DFT results

With r²SCAN+rVV10 shifted to the HSE06 gap, we obtain for trigonal SnZrCl6 [P-31c, trigonal] a long-wavelength refractive index of 2.02, an electronic contribution to the dielectric constant of 4.07, a RI at 589 nm of 2.12, a long-wavelength birefringence of 0.159, a Δn(589 nm) of 0.225 and an Abbe number Vd of 11.